Within HSE06 hybrid DFT, the Sn–As complex (SnSi–AsSi) in quartz (SiO2) (P3221, No. 154) (charge 0, spin 1/2, about C1 symmetry, nucleus: Sn with 4 O at 1.90 to 1.93 Å, part of the defect, 3.25 Å from the atom with the most spin) (remark: this charge is never the stable one) is found to have an atomic spin population (Voronoi partitioning) of 0.001 electrons and a net s-electron spin within the atom's projector augmented-wave sphere of 0.001 electrons.
A C atom (bonded to H and 2 C, and to 2 Mo of the surface; one of 2 alike) of intact adsorbed RuCp2 on bare Mo(110) (coverage 0.89 per nm²) was studied in PBEsol ΔSCF on r2SCAN+rVV10 geometries (remark: not checked against measurements; partly dissociated, with a bond stretched by over 18%), where its vacuum-referenced C 1s binding-energy shift (work function of the adsorbate-free surface added) vs. C bonded to H, 2 C and Ru in gas-phase bis(cyclopentadienyl)ruthenium equals -1.16 eV.
Te on the O site (TeO) in c-In2O3 (total magnetic moment 1 μB for q = +1 and 0 μB for q = 0) was studied in HSE06 hybrid DFT (remark: one charge is never the lowest (negative U); the host also self-traps holes; such values missed their lab check), where its photoluminescence linewidth at 0 K for recombination of a valence-band hole with the defect in charge state 0 equals 0.36 eV.
Within TASK on r2SCAN+rVV10 geometries, a short-circuited Mo(110)/wurtzite Al0.67Sc0.33N(0001)/Mo(110) capacitor (8 cation planes thick, ordered alloy with zigzag chains of the rarer cation, bcc Mo strained to fit the film, abrupt single-domain model, with 1 N removed and 1 O added for each outermost cation at its top interface, at the bottom electrode) (remark: the same calculation in r2SCAN+rVV10 missed its lab check; includes any change in the interface's bonding) is found to have an electron barrier change ΔΦn upon polarization switching (away from the electrode minus toward it) of -0.62 eV.
Within ωB97M-V/C-PCM//B3LYP-D4, the aqueous cleavage of the Si-O bond of Si(OH)2F-OSi(OH)3 (a cluster model of SiO2) by water (helped by HF) (3 further explicit waters, etchant at 1 mol/L, an alternative to the lowest path found, associative path) (remark: this method missed its lab check) is found to have a Gibbs free energy of activation ΔG‡ at 25 °C for the greatest climb from the reactants or any previously reached minimum of 73.3 kJ mol⁻¹.
Within r2SCAN meta-GGA, a Zn atom (neighbours O at 1.89, 2.00 and 2.02 Å; H at 1.65 Å; nearest metal Zn at 2.90 Å; 1.65 Å from the defect) at an O vacancy holding one H (charge +1; as H on metal; the missing O was bonded to 1 In, 1 Ga and 2 Zn; nearest metals Zn at 1.9 Å, Zn at 2.0 Å, Ga at 2.4 Å, In at 2.4 Å and Zn at 2.9 Å) in amorphous In-Ga-Zn oxide (In:Ga:Zn = 1:3:6) (remark: not checked against measurements; a learned potential made the glass; without the cell's charged background, about 0.2 eV higher per unit of positive charge; with the core hole its sign may differ) is found to have an initial-state Zn 1s core-level binding energy shift relative to the Zn average in the defect-free film of 0.84 eV and a Zn 1s binding energy shift in the initial-state approximation, relative to the same atom without the defect of 0.89 eV.
Cu migration by the vacancy mechanism in NiSi2 (Fm-3m) (on Ni's site, paired with a vacancy of Ni, rich limits set by the pure elements or spontaneous vacancies, ignoring other compounds) was studied in r2SCAN meta-GGA (remark: this method missed its lab check; an upper bound; diffusion in real samples may be far faster), where its activation energy for diffusion including vacancy formation in the nickel-rich limit equals 5.08 eV and its activation energy for diffusion including vacancy formation in the silicon-rich limit equals 4.74 eV.
Within ωB97M-V/C-PCM//B3LYP-D4, the aqueous cleavage of the Si-N bond of Si(NH2)F2-N(SiH3)2 (a cluster model of silicon nitride) by water (helped by NH3) (3 further explicit waters, etchant at 1 mol/L, an alternative to the lowest path found, associative path) (remark: this method missed its lab check; ωB97M-V's Si-N barriers are far below those from measured etch rates) is found to have a Gibbs free energy of activation ΔG‡ at 25 °C for the greatest climb from the reactants or any previously reached minimum of 41.8 kJ mol⁻¹.
an added nickel atom in amorphous SiO2 of low density (EF − E_VBM = Eg/2) was studied in DD-PBE0 on r2SCAN geometries (remark: not checked against measurements; the glass is a bond-switching model; a higher charge may be more stable), where its q of the most stable charge state equals 1 e.
Within DFT (PBEsol), anatase TiO2 co-doped with 1 Y and 1 V on Ti sites per 16 formula units (most stable ordering identified (P1), optimized at zero stress, undistorted anatase axes labeled so that a ≤ b, single-domain state at 0 K and fixed strain) (remark: the same calculation in r2SCAN+rVV10 missed its lab check; the cell is polar, so this may be a frozen ferroelectric's response) is found to have a lowest principal static k-value of 27.0, a second-largest eigenvalue of the total (electronic + ionic) dielectric tensor of 49.5 and a highest principal value of the static permittivity tensor of 60.8.
A C atom (in C8H26N4Sn; bonded to 3 H and N; one of 8 alike) of reacted Sn(NMe2)4 (turned into C8H26N4Sn (with H2 from the slab, on Ge)) on OH/H-terminated Si0.5Ge0.5(100) (OH on Si and H on Ge of each dimer, alternating sides along the row) (adsorbed at an areal density of 0.82/nm²) was studied in r2SCAN ΔSCF on r2SCAN+rVV10 geometries (remark: its lab check passed, but had no case like this; one random arrangement of the alloy; other products may be lower), where its C 1s core-level binding energy (CLBE, from the surface's pre-adsorption vacuum level, aligned to one measured peak) equals 290.10 eV.
The band of the bend of NH bonded to C and two Cu (mixed with the skeletal bend at CH bonded to two C; skeletal bend at C bonded to two C and N; the 4th highest in wavenumber of 4 such; one mode per cell) at the reacting site after the step aniline → NHPh* + H* (aniline dissociates at a bond to H) on bare Cu(111) (0.9 nm² cell) was studied in DFT (PBEsol) (remark: not checked against measurements; the product may have lower forms), where its infrared intensity per cell for polarization perpendicular to the surface equals 0.3 km/mol.
An O atom (bonded to 3 Ga at 1.90 to 1.95 Å) in amorphous In-Ga-O with In:Ga = 1:5 (undefected host, quenched structure no. 3) was studied in r2SCAN meta-GGA (remark: such values missed their lab check; a learned potential made the glass), where its oxygen-17 quadrupolar coupling C_Q equals 6.60 MHz and its EFG asymmetry parameter η equals 0.10.
The reaction 1/2 F2(g) → F(surface) on bare Au(111) following fluorine adsorption, 1.1 × 10¹⁴ cm⁻² F added (0.87 nm² surface cell) was studied in RPBE//r2SCAN+rVV10 (remark: r2SCAN+rVV10 missed its lab check), where its avg. reaction energy, zero to current coverage equals -1.37 eV.
polar orthorhombic HfO2 (space group 29) with cation-site Lu at 6.25% and compensating O vacancies on 1.56% of the O sublattice ((111) film, +2% epitaxial strain, one Hf30Lu2O63 SQS supercell) was studied in r2SCAN+rVV10 (remark: not checked against measurements), where its calculated energy gap (counting any defect levels) equals 3.90 eV.
The vacancy–Si complex (VGa–SiAs) in zinc-blende GaAs (charge -1, spin 1/2, about Cs symmetry, nucleus: Ga with 4 As at 2.45 to 2.48 Å, 6.04 Å from the atom with the most spin, mean of 2 alike) was studied in DD-PBE0 on HSE06 geometries (remark: this charge is never the stable one; the isotropic part lacks core polarization), where its gallium-69 contact hyperfine constant equals 64.2 MHz and its anisotropic part (A∥ − a_iso)/2 of the ⁶⁹Ga hyperfine interaction equals 4.60 MHz.